Calculated properties

- Ho2Se3 (space group Fddd, no. 70), at 300 K: r²SCAN+rVV10 wavenumber below which vibrational modes carry 50% of the heat current 33 1/cm, wavenumber below which vibrational modes carry 90% of the heat current 77 1/cm
- MnAlGe (space group Pnma, no. 62), at 600 K: r2SCAN wavenumber below which vibrational modes carry 50% of the heat current 74 1/cm, wavenumber below which vibrational modes carry 90% of the heat current 158 1/cm
- Mg2HfZrN4 (space group P2/m, no. 10), at 600 K: r2SCAN wavenumber below which vibrational modes carry 50% of the heat current 86 1/cm, wavenumber below which vibrational modes carry 90% of the heat current 352 1/cm
- LiCa4B3N6 (space group Im-3m, no. 229), at 300 K: r2SCAN wavenumber below which vibrational modes carry 50% of the heat current 115 1/cm, wavenumber below which vibrational modes carry 90% of the heat current 229 1/cm
- CaBiO(PO4) (space group P-1, no. 2), at 300 K: r2SCAN wavenumber below which vibrational modes carry 50% of the heat current 42 1/cm, wavenumber below which vibrational modes carry 90% of the heat current 178 1/cm
- Cd2Ge2As3P (space group C2, no. 5), at 300 K: r²SCAN+rVV10 wavenumber below which vibrational modes carry 50% of the heat current 28 1/cm, wavenumber below which vibrational modes carry 90% of the heat current 86 1/cm
- BaNdGaO4 (space group P212121, no. 19), at 300 K: r2SCAN wavenumber below which vibrational modes carry 50% of the heat current 45 1/cm, wavenumber below which vibrational modes carry 90% of the heat current 135 1/cm
- w-BAs, at 300 K: r2SCAN wavenumber below which vibrational modes carry 50% of the heat current 185 1/cm, wavenumber below which vibrational modes carry 90% of the heat current 245 1/cm
- LaAsO3 (space group P21/m, no. 11), at 300 K: r2SCAN wavenumber below which vibrational modes carry 50% of the heat current 71 1/cm, wavenumber below which vibrational modes carry 90% of the heat current 417 1/cm
- hexagonal tungsten bronze-type AlF3, at 300 K: r2SCAN wavenumber below which vibrational modes carry 50% of the heat current 137 1/cm, wavenumber below which vibrational modes carry 90% of the heat current 431 1/cm
- α-Zr2O(PO4)2 (space group C2/m), at 300 K: r2SCAN wavenumber below which vibrational modes carry 50% of the heat current 68 1/cm, wavenumber below which vibrational modes carry 90% of the heat current 160 1/cm
- Ti(TeO3)2 (space group P21/c, no. 14), at 300 K: r2SCAN wavenumber below which vibrational modes carry 50% of the heat current 48 1/cm, wavenumber below which vibrational modes carry 90% of the heat current 295 1/cm
- cubic Cu3B7O13Br, at 300 K: r2SCAN wavenumber below which vibrational modes carry 50% of the heat current 96 1/cm, wavenumber below which vibrational modes carry 90% of the heat current 681 1/cm
- Ag2ZnGeTe4 (space group I-4, no. 82), at 300 K: r²SCAN+rVV10 wavenumber below which vibrational modes carry 50% of the heat current 20 1/cm, wavenumber below which vibrational modes carry 90% of the heat current 73 1/cm
- chalcopyrite-ordered In0.5Ga0.5As, at 300 K: r²SCAN+rVV10 wavenumber below which vibrational modes carry 50% of the heat current 39 1/cm, wavenumber below which vibrational modes carry 90% of the heat current 102 1/cm
- Ba2MgMoO6 (space group Fm-3m, no. 225), at 300 K: r2SCAN wavenumber below which vibrational modes carry 50% of the heat current 60 1/cm, wavenumber below which vibrational modes carry 90% of the heat current 239 1/cm
- Ba2FeScO6 (space group Fm-3m, no. 225), at 600 K: r²SCAN+U wavenumber below which vibrational modes carry 50% of the heat current 74 1/cm, wavenumber below which vibrational modes carry 90% of the heat current 265 1/cm
- CdCl2-type CoCl2, at 600 K: r²SCAN+U+rVV10 wavenumber below which vibrational modes carry 50% of the heat current 63 1/cm, wavenumber below which vibrational modes carry 90% of the heat current 139 1/cm
- In2MoO6 (space group P42/mnm), at 300 K: r2SCAN wavenumber below which vibrational modes carry 50% of the heat current 73 1/cm, wavenumber below which vibrational modes carry 90% of the heat current 178 1/cm
- AgCuCdGeSe4 (space group I-4, no. 82), at 300 K: r²SCAN+rVV10 wavenumber below which vibrational modes carry 50% of the heat current 25 1/cm, wavenumber below which vibrational modes carry 90% of the heat current 92 1/cm
- CaLa2B10O19 (space group C2, no. 5), at 600 K: r2SCAN wavenumber below which vibrational modes carry 50% of the heat current 71 1/cm, wavenumber below which vibrational modes carry 90% of the heat current 482 1/cm
- SrAl2Sb2O7 (space group R32), at 300 K: r2SCAN wavenumber below which vibrational modes carry 50% of the heat current 47 1/cm, wavenumber below which vibrational modes carry 90% of the heat current 120 1/cm
- CuAsO4 (space group C2/m, no. 12), at 300 K: r²SCAN+rVV10 wavenumber below which vibrational modes carry 50% of the heat current 119 1/cm, wavenumber below which vibrational modes carry 90% of the heat current 286 1/cm
- La2O2S (space group P63/mmc, no. 194), at 300 K: r2SCAN wavenumber below which vibrational modes carry 50% of the heat current 60 1/cm, wavenumber below which vibrational modes carry 90% of the heat current 135 1/cm